a Ge vacancy near the interface of SiO2 on Ge(001), 7.7 Å into the Ge from interface 1, at a site bonded to 4 Ge; DFT-HSE06 (remark: one site in one model; not converged with the cell's size; this method missed its lab check); (-2/-3) charge transition level above the VBM of amorphous SiO2: 4.06 eV; trap level (-2/-3) below EC of a-SiO2: 3.41 eV
N_O near the a-SiO2/a-InGaZnO4 interface, site in the amorphous SiO2 film, 0.3 Å off interface 1, bonds to 1 indium, 1 silicon and 1 zinc; DFT-HSE06 (remark: one site in one model; a metastable level; includes a wider rearrangement of the stack; not converged with the cell's size; this method missed its lab check); (+2/+1) charge transition level above the VBM of amorphous SiO2: 1.73 eV; trap level (+2/+1) below EC of a-SiO2: 5.75 eV; (0/-1) charge transition level above the VBM of amorphous InGaZnO4: 2.09 eV; trap level (0/-1) below EC of a-InGaZnO4: 0.53 eV; (0/-1) charge transition level above the VBM of amorphous SiO2: 2.49 eV; trap level (0/-1) below EC of a-SiO2: 4.98 eV
O_i near the SiO2/Si0.75Ge0.25(001) interface, Si0.75Ge0.25 coherently strained to Si, Si0.75Ge0.25 side of interface 1, 0.1 Å in, coordinated by 2 Si when charged 0 and by 2 Si when charged -2; DFT-HSE06 (remark: one site in one model; one charge is only metastable; its rebonding leaves an atom further out short of a bond; this method missed its lab check); (0/-2) charge transition level above the VBM of amorphous SiO2: 5.87 eV; trap level (0/-2) below EC of a-SiO2: 1.60 eV
an O vacancy near the interface of amorphous SiO2 on β-Ga2O3(010), 1.5 Å into the amorphous SiO2 from interface 1, at a site bonded to 2 Si; DFT-HSE06 (remark: one site in one model; a metastable level; includes a wider rearrangement of the stack; this method missed its lab check); (+1/0) charge transition level above the VBM of amorphous SiO2: 1.43 eV; trap level (+1/0) below EC of a-SiO2: 6.04 eV
V_Si near the interface of SiO2 on a strain-relaxed Si0.5Ge0.5(001) substrate, distance into Si0.5Ge0.5 from interface 2: 8.9 Å, first coordination shell of 2 Ge and 2 Si; DFT-HSE06 (remark: one site in one model; one charge is only metastable; a nearby site is lower; a lower state of another sort isn't counted; this method missed its lab check); (-3/-4) charge transition level above the VBM of amorphous SiO2: 5.55 eV; trap level (-3/-4) below EC of a-SiO2: 1.92 eV
vacant O site near the interface of SiO2 on both polar faces of Al0.25Ga0.75N, interface 2, Al0.25Ga0.75N (000-1) (N face)/amorphous SiO2, d = 4.1 Å into the SiO2, site bonded to 2 Si atoms; DFT-HSE06 (remark: one site in one model; a metastable level; this method missed its lab check); (+1/0) charge transition level above the VBM of amorphous SiO2: 1.87 eV; trap level (+1/0) below EC of a-SiO2: 5.60 eV
near-interfacial oxygen vacancy in the SiO2/Si(110) system, at a depth of 4.3 Å in amorphous SiO2 from interface 1, 2-fold coordinated by Si; DFT-HSE06 (remark: one site in one model; one charge is only metastable; this method missed its lab check); (+2/0) charge transition level above the VBM of amorphous SiO2: 2.22 eV; trap level (+2/0) below EC of a-SiO2: 5.26 eV; Fermi energy relative to the Si VBM at which charge states +1 and 0 are equally stable: -2.37 eV; E_CBM(Si) − ε(+1/0): 3.50 eV; (+1/0) charge transition level above the VBM of amorphous SiO2: 1.17 eV; trap level (+1/0) below EC of a-SiO2: 6.30 eV